DFT results

initially bare a-HfO2 after replacement of 7.5 O/nm² with F (2 F per O replaced), surface unit cell of 1.20 nm² by r²SCAN+rVV10 (remark: a rebuilt layer, which a real surface needn't reach; from a provisional projection; one patch of a glass that a learned potential made; the slab may be too thin) => mean ICOHP per F–Hf bond, added F with 2 Hf neighbours -4.24 eV, mean fluorine–hafnium bond order (ICOBI) for added fluorine bound to 2 Hf 0.43
interlayer of sulfur (8.1 atoms/nm²) sandwiched between two (111) surfaces of L1_2-ordered Al3Sc, stacking from bottom to top, close-packed rows parallel, leads aligned by RPBE (remark: the same calculation in r2SCAN missed its lab check; an idealized interface; a small or negative work is unsure) => minimum work of separation 0.09 J/m²
amorphous ternary oxide containing gallium and zinc in a mole ratio of 1 to 5, Ga atom (neighbours O at 1.83, 1.84 and 1.89 Å; nearest metal Zn at 2.96 Å; 1.78 Å from the defect) with the most spin in its sphere at an O vacancy (charge +1; the missing O was bonded to 1 Ga and 2 Zn; nearest metals Ga at 1.8 Å, Zn at 1.9 Å, Zn at 2.6 Å, Zn at 2.8 Å and Zn at 2.9 Å) by DFT (r2SCAN) (remark: a learned potential made the glass; this form is never the stable one in HSE06) => spin-up minus spin-down s-electron count in the atomic PAW sphere 0.088 electrons, p-electron spin moment of the atom within its PAW sphere 0.096 electrons, nd↑ − nd↓ in the atom's PAW sphere 0.008 electrons
gas-phase reaction MoOCl3 → MoOCl2 + Cl by ωB97M(2)//PBE0-D3(BJ) => DH_298 (bond dissociation enthalpy) 325.2 kJ mol⁻¹
anatase polymorph of TiO2 with 1 In and 1 V incorporated substitutionally at Ti sites for every 8 formula units, lowest arrangement found, stress-free, space group Cmm2, the ideal anatase cell's axes a ≤ b by DFT-LDA (remark: not checked against measurements) => unit-cell edge length a 3.674 Å, lattice parameter b 3.766 Å, lattice constant c 9.996 Å, volume per f.u. 34.57 Å^3
amorphous SiO2, one NH3 molecule, at one cell's bottleneck, in a ring of 12 Si and 12 O atoms, centred 2.2 Å from the nearest atom of the undisturbed glass, closest contact H to O 2.10 Å, at the transition state by r²SCAN+rVV10 (remark: a learned potential made the glass; a lower path may be missing) => 7th highest harmonic eigenfrequency of the guest with the glass immobilised 460 cm⁻¹, 8th highest harmonic eigenfrequency of the guest with the glass immobilised 330 cm⁻¹, 9th highest harmonic eigenfrequency of the guest with the glass immobilised 280 cm⁻¹, 10th highest harmonic eigenfrequency of the guest with the glass immobilised 240 cm⁻¹, 11th highest harmonic eigenfrequency of the guest with the glass immobilised 170 cm⁻¹
single Pd atom on suspended single-layer 1T-HfS2 with one V_S in the top face by r²SCAN+rVV10 (remark: not checked against measurements) => crossing barrier from the upper face to the lower face, with the landed adatom as initial state 2.73 eV, bottom-to-top penetration barrier (Eb) from the as-landed adsorbed state 1.10 eV
the gas-phase reaction MoCl5(AsH3) → MoCl5 + AsH3 by a collision-limit estimate on CCSD(T)//PBE0-D3(BJ) (remark: not checked against measurements) => log10 of the upper limit to the high-pressure-limit rate constant (s⁻¹) at 200 °C 11.3, log10 of the upper limit to the high-pressure-limit rate constant (s⁻¹) at 300 °C 12.2, log10 of the upper limit to the high-pressure-limit rate constant (s⁻¹) at 400 °C 12.8
clean (0001) facet of Ru, reaction [C2H3O2]* + Ru(PhEt)(Et-chd) → [C2H3O2]Ru(PhEt)* + Et-chd (Ru(PhEt)(Et-chd) = (1-ethyl-1,4-cyclohexadiene)(ethylbenzene)ruthenium) at a full inhibitor layer of acetic acid (bound by AcOH → C2H3O2* + ½ H2; 7.6 per nm²), lateral cell area 1.57 nm², under 10 Pa of gas by transition-state theory on optB88-vdW//r²SCAN+rVV10 (remark: not checked against measurements; a higher saddle may lie on the way; from a constrained structure, not a true saddle; with estimated vibrations) => log10 of the site-normalised net rate (s⁻¹) at 150 °C, parallel reactions not considered -30.8, log10 of the site-normalised net rate (s⁻¹) at 250 °C, parallel reactions not considered -25.0, log10 of the site-normalised net rate (s⁻¹) at 350 °C, parallel reactions not considered -21.0
bare W(110) versus amorphous Si3N4 with 4.3 NH2 and 4.3 NH per nm², initial uptake of Hf(NO3)4 after the inhibitor (dimethylamino)trimethylsilane (100 Pa; a layer with a one-molecule gap in each cell wherever it stays), precursor at 10 Pa by transition-state theory on rev-vdW-DF2//r²SCAN+rVV10 (no better than guessing on published processes) (remark: this method missed its lab check on sticking probabilities; first steps on ideal surfaces, not a film's selectivity; one patch of a glass that a learned potential made; the limits are for a further step that takes 1 s or no time; the slab has a lower form; this approach missed its lab check on selectivity; uptake on Si3N4 may be too high; uptake on W(110) may be too high) => lower limit of log_10[R_uptake(W(110))/R_uptake(Si3N4)] at 150 °C 0.0, upper limit of log10(R_W(110)/R_Si3N4) for uptake at 150 °C 1.6
aqueous half-reaction [Cu(C2O4)(H2O)4] + e⁻ ⇌ [Cu(C2O4)(H2O)]⁻ + 3 H2O, ligand, in any protonation state: oxalate by r²SCAN-D4/SMD//B3LYP-D4 with 12 explicit outer waters (remark: the method's mean absolute error on like measurements is 0.30 V) => standard redox potential (vs. SHE) -0.39 V
gaseous OsCp, name: (cyclopentadienyl)osmium by ωB97M-V without VV10//ωB97X-D3(BJ) (remark: a structure keeps a stray imaginary mode) => permanent electric dipole moment 2.67 D
a-InGaZnO4 model prepared by cooling at 270 K/ps, In atom (bonded to 6 O; 3.69 Å from the defect) at an O vacancy holding two H (charge +2; as one H on metal and a hydroxyl; the missing O was bonded to 1 In, 1 Ga and 2 Zn; nearest metals Ga at 1.8 Å, Zn at 2.1 Å, In at 2.3 Å, Zn at 2.5 Å and Zn at 3.3 Å) by DFT (r2SCAN) (remark: such values missed their lab check, which had only other elements; a learned potential made the glass) => ¹¹⁵In quadrupolar coupling constant C_Q 169 MHz, η (EFG) 0.71
gas-phase dissociation SiF3(acac) → SiF3 + acac, acac: acetylacetonato by r²SCAN-D4//ωB97X-D3(BJ) (remark: not checked against measurements) => 0 K bond dissociation energy 4.60 eV
amorphous ternary oxide containing indium and zinc in a mole ratio of 1 to 5, Zn atom (bonded to 4 O; 3.29 Å from the defect) at interstitial H (charge -1; as a hydroxyl; nearest metals Zn at 2.4 Å, Zn at 2.5 Å, Zn at 2.5 Å, Zn at 2.6 Å and Zn at 2.7 Å) by DFT (r2SCAN) (remark: such values missed their lab check; a learned potential made the glass; metals trap two of the electrons, and in HSE06 such forms are almost never as stable as charge +1; includes a lasting rearrangement of the glass) => ⁶⁷Zn NMR quadrupolar coupling parameter C_Q 13.2 MHz, η (EFG) 0.85
an isolated pair of neutral V and Pb atoms, lowest electronic state found, spin-unrestricted by scalar-relativistic r²SCAN (remark: spin-contaminated, so the true ground state's may differ) => net number of unpaired spins at a separation of 1.2 Å 1, net number of unpaired spins at a separation of 1.3 Å 3, net number of unpaired spins at a separation of 1.4 Å 3, net number of unpaired spins at a separation of 1.5 Å 3, net number of unpaired spins at a separation of 1.6 Å 3, net number of unpaired spins at a separation of 1.8 Å 3
the gas-phase dissociation CH2ClCH2Cl → CH2Cl + CH2Cl, parent molecule: 1,2-dichloroethane by PBE0-D3(BJ)//ωB97X-D3(BJ) (remark: not checked against measurements) => 0 K bond dissociation energy 3.53 eV
shorted thin-film capacitor of wurtzite-structured Al0.67Sc0.33N(0001) with Ti-terminated TiN(111) as top and bottom electrodes, 8 cation planes thick, ordered alloy with zigzag chains of the rarer cation, rock-salt TiN strained to fit the film, abrupt single-domain model, with 1 N added for each outermost cation at its top interface, polarized away from the top interface, planes counted from the interface that the polarization points away from by r²SCAN+rVV10 (remark: not checked against measurements; the electrode is strained by up to 5.6%; an electrode reconstructed) => layer-resolved density of states at EF for cation layer 7 0.0092 per eV per cation, layer-resolved density of states at EF for cation layer 8 0.037 per eV per cation
amorphous In-Ga-Zn oxide (In:Ga:Zn = 1:1:2), Ga atom (neighbours O at 1.83, 1.84, 1.87 and 1.95 Å; nearest metal Zn at 2.81 Å; 4.54 Å from the defect) at an O vacancy (charge +1; the missing O was bonded to 1 In, 1 Ga and 2 Zn; nearest metals Ga at 1.9 Å, Zn at 1.9 Å, In at 2.1 Å, Zn at 2.4 Å and In at 3.3 Å) by HSE06 on r²SCAN geometries (remark: not checked against measurements; a learned potential made the glass; it may ionize in a larger cell; this method's Ga and In couplings were 30 to 70% too small in two measured radicals; the isotropic part lacks core polarization; this form is never the stable one in HSE06) => A_iso(⁶⁹Ga) 100 MHz, gallium-69 principal hyperfine value of least magnitude 97.0 MHz, ⁶⁹Ga HFC tensor principal value of intermediate magnitude 97.0 MHz, largest-magnitude principal component of the gallium-69 hyperfine interaction 105 MHz
lone sodium (Na) atom on free-standing pristine graphene, lattice stretched 6% in both in-plane directions by HSE06+rVV10 on r²SCAN+rVV10 geometries (remark: the same calculation in r2SCAN+rVV10 missed its lab check) => E_ads at the most favorable site, referenced to the isolated atom, positive for binding 1.36 eV, energy at the penetration transition state, referenced to the free atom 9.67 eV
gaseous AlMe2Cl, name: chlorodimethylaluminium (DMAC) by B2GP-PLYP-D3(BJ)//ωB97X-D3(BJ) => vertical IE 10.14 eV, adiabatic ionization potential 9.45 eV
reaction Y(SiH3)Cl2(g) → YCl2(g) + SiH3(g) by CCSD(T)//ωB97X-D3(BJ) (remark: not checked against measurements) => 0 K bond dissociation energy 2.47 eV
reaction 3 Ir(EtCp)(cod)(g) + 5 SiH4(g) → Ir3Si5(s) + 3 cyclo[C(CHCH3)CHCHCHCH](g) + 6 C2H4(g) + 3 C2H2(g) + 5/2 H2(g) + 6 CH4(g), cod: 1,5-cyclooctadiene by optB88-vdW//rev-vdW-DF2 (remark: this method missed its lab check, putting depositions too far uphill) => electronic energy of reaction 0.54 eV, Gibbs free energy change at 200 °C for gaseous reactants and products each at 1 bar -9.66 eV, Gibbs free energy change at 300 °C for gaseous reactants and products each at 1 bar -11.74 eV, Gibbs free energy change at 400 °C for gaseous reactants and products each at 1 bar -13.81 eV
NiSi2 [Fm-3m], free-standing 1.55 nm thick (111) film, 15 atomic layers, both faces Si-terminated and cut 0.78 Å above the next Ni layer, 300 K, current along [1-21] by PBEsol on rescaled r²SCAN geometries (remark: not checked against measurements) => ballistic-limit G/W (chemical potential shift Δμ = -0.2 eV) 8.24 G₀/nm, ballistic-limit G/W (chemical potential shift Δμ = -0.1 eV) 8.98 G₀/nm, ballistic-limit G/W (chemical potential shift Δμ = +0.1 eV) 10.7 G₀/nm, ballistic-limit G/W (chemical potential shift Δμ = +0.2 eV) 10.7 G₀/nm
hydroxylated wurtzite ZnO(0001), with 5.6 bridging OH per nm², reaction O-H* + O-GaEt2* → (O)2GaEt* + C2H6 (later ligand exchange; following O-H* + GaEt3 → O-GaEt2* + C2H6; the grafted Ga is bonded to one O and one OH of the surface), 1.08 nm² cell by HSE06-D3(BJ)//r²SCAN+rVV10 (remark: r2SCAN+rVV10 missed its lab check on barriers; may be largely strain; the polar slab has an unscreened field) => E_act 1.37 eV, activation energy of the reverse reaction starting from the adsorbed products 0.82 eV
single Ru adatom on Ta(110) with 0.25 ML Cu substituted into the top layer by r²SCAN+rVV10 (remark: the added element's arrangement is assumed) => minimum adatom–Ta distance at the TS of the lowest-barrier hop 2.33 Å, perpendicular height at the transition state for the most favourable hop, referenced to the clean surface's highest atom 1.74 Å, Bader charge at the saddle point of the lowest-barrier hop -0.78 e, absolute value of the Hirshfeld-projected spin moment on the adatom, easiest-hop TS 0.00 μB
IrTa [Pmma], structure optimized with r2SCAN, axes chosen so that a > c > b by r²SCAN + Boltzmann transport with a constant relaxation time (remark: this method missed its lab check on Hall coefficients for a constant mean free path; a component's sign depends on the scattering that is assumed) => ordinary low-field Hall coefficient RH for B ∥ a at 295 K (negative for electrons) 0.840 ×10⁻¹⁰ m³/C, ordinary Hall coefficient R0 at 295 K in a weak field parallel to b (negative for electron-like carriers) 1.10 ×10⁻¹⁰ m³/C, low-field ordinary Hall coefficient RH at 295 K for B ∥ c 0.935 ×10⁻¹⁰ m³/C, ordinary RH at 295 K (low-field limit, directional average, negative if electron-like) 0.959 ×10⁻¹⁰ m³/C
bare Ir(111), N atom (bonded to 2 C and Ta; N-C 1.45 Å, N-Ta 2.08 Å) of intact adsorbed Ta(NMe2)5, coverage 0.98 per nm² by PBEsol ΔSCF on r²SCAN+rVV10 geometries (remark: its lab check passed, but had no case like this; partly dissociated, with a bond stretched by over 18%; the hole is probably overscreened in this small cell; a charge-transfer final state, so the main line may lie higher) => N 1s binding energy (referenced to the Fermi level, calibrated to one measured line) 397.85 eV
Cl adlayer on the Si-terminated TaSi2(10-12) surface, 1.53 nm² surface supercell by RPBE//rev-vdW-DF2 (remark: not checked against measurements; the surface itself rearranges) => mean formation energy per adsorbate at 7.9 per nm², against Cl2(g) -1.57 eV, mean formation energy per adsorbate at 11.1 per nm², against Cl2(g) -1.29 eV
added Ir atom in a-NbN, initially placed in the largest voids and relaxed, averaged over sites by RPBE on r²SCAN geometries (remark: not checked against measurements; a learned potential made the glass; the glass settled further at some sites) => solution energy referenced to bulk Ir 0.81 eV
clean TiN (100) facet, reaction Ru(EtCp)2 → C14H17Ru* + H* (by C-H scission, on the surface's metal atoms; Ru(EtCp)2 = bis(ethylcyclopentadienyl)ruthenium), 1.16 nm² surface unit cell by RPBE//r²SCAN+rVV10 (remark: r2SCAN+rVV10 missed its lab check on barriers; crowded by its periodic images; its electronic state is in doubt) => reaction barrier from the adsorbed state 1.83 eV
Ir(CH2CHCH2)3* on Al/Ir-terminated IrAl(110) by rev-vdW-DF2 (remark: this method missed its lab check) => energy of adsorption (negative = exothermic) -0.73 eV, E_form (ref. Ir(s), CH4(g), H2(g)) 10.03 eV